Computed values

vdW-DF-cx gives triclinic iridium ditelluride (space group P-1, triclinic) a ρ of 10.35 g/cm3, an E_compound − E_competing phases of 23 meV per atom and a DOS at E_F of 0.27 per eV per atom. As measured, IrTe2 (P-3m1) has a density of 10.3 g/cm³ (X-ray density). DFT-r2SCAN gives Ta2WRe (space group P4/mmm) a ρ of 18.48 g/cm3, an E_compound − E_competing phases of 10 meV per atom, an E_coh per atom of 8.12 eV atom⁻¹ and a DOS at E_F of 0.33 per eV per atom. DFT-r2SCAN predicts that monoclinic Cd4Si2O7F2 (space group P2_1/c, monoclinic) has a ρ of 5.56 g/cm3, an E_compound − E_competing phases of 2 meV per atom and an E_coh per atom of 4.60 eV atom⁻¹. DFT-r2SCAN predicts that monoclinic Li2Ag4As2TeS7 (space group Pm, monoclinic) has a ρ of 4.27 g/cm3 and an E_coh per atom of 3.08 eV atom⁻¹.